Simulation summary

crystal & space group & theory & result \\
\hline
Cs3BP2 & C2/c & r²SCAN+rVV10 & calculated band gap 2.06 eV \\
Ga$_{4}$Pt$_{2}$Ba$_{3}$ & C2/m, no. 12 & DFT (r2SCAN) & free-carrier plasma energy without interband screening 2.98 eV; lowest principal unscreened plasma frequency 1.86 eV; lowest plasmon excitation energy 10.46 eV; plasmonic figure of merit −ε′/ε″ at 633 nm 0.27; solar absorptance of an opaque sample 45 %; visible light transmittance of a 10 nm film 35 % \\
Zr5S2 & C2/c & DFT (r2SCAN) & volume per atom 19.6 A^3/atom \\
BiInTi$_{4}$ & Cmmm, no. 65 & DFT (r2SCAN) & modulus of elasticity in shear 33.6 GPa; Young's modulus 90.6 GPa; Poisson coefficient 0.35; density 7.52 g/cm3; modulus of hydrostatic compression 100 GPa; universal anisotropic index 16 \\
Ir$_{8}$CaSr$_{3}$ & R3m, no. 160 & DFT (r2SCAN) & Ir-site μ$_{spin}$ magnitude (incl. SOC) 0.08 μB; net spin moment with SOC 0.63 μB per formula unit \\
Sc5Pd4Ga & P4/mmm & DFT (r2SCAN) & interband contribution to ε$_{2}$ at 3 eV 6.1; interband contribution to ε$_{2}$ at 5 eV 13 \\
Pt$_{5}$Sc$_{6}$Ge & P2/m, no. 10 & DFT (r2SCAN) & E$_{f}$ -1.20 eV atom⁻¹ \\
C$_{17}$H$_{21}$NO & P$\bar{1}$, no. 2 & hybrid DFT (HSE06) & calculated lowest direct bandgap 4.19 eV; calculated electronic band gap E$_{g}$ with SOC included 4.19 eV \\
Ni3Sn-type AlLa$_{3}$ & P6$_{3}$/mmc, no. 194 & DFT (r2SCAN) & magnitude of C$_{Q}$(Al) 2.42 MHz; max. NQR freq. (Al) 0.726 MHz \\
InNi$_{3}$ & Pmmn, no. 59 & DFT (r2SCAN) & principal EFG component V$_{zz}$ at the In site -2.26 ×10²¹ V/m²; (V$_{xx}$ − V$_{yy}$)/V$_{zz}$ at the In site 0.57; magnitude of C$_{Q}$(In) 42.2 MHz; max. NQR freq. (In) 6.85 MHz \\
Zn$_{4}$PtPd & C2/m, no. 12 & DFT (r2SCAN) & lightness in the CIE L*a*b* color space 82; color coordinate a* 1; CIELAB b* 13; C* (CIELAB color) 13 \\
Cu$_{6}$CaGe$_{2}$ & P4/mmm, no. 123 & DFT (r2SCAN) & Re ε$_{r}$ at 633 nm wavelength -7.2; optical dielectric constant (imaginary part, 633 nm) 14 \\
Y$_{5}$NS$_{4}$ & I4/mmm, no. 139 & DFT (r2SCAN) & average atomic basin volume of yttrium from Bader analysis 15.0 Å3; average atomic basin volume of nitrogen from Bader analysis 19.3 Å3; average atomic basin volume of sulfur from Bader analysis 26.3 Å3 \\
Zr4CuAg & P4/mmm & DFT (r2SCAN) & bulk modulus 110 GPa \\
RbHfH2Cl8 & P-1 & r²SCAN+rVV10 & volume per atom 27.6 A^3/atom \\
Ga$_{2}$Pt$_{9}$Mg & P4/mmm, no. 123 & DFT (r2SCAN) & reflectance (λ = 450 nm) 65 %; reflectance (λ = 550 nm) 63 %; reflectance (λ = 633 nm) 58 %; reflectance (λ = 650 nm) 56 % \\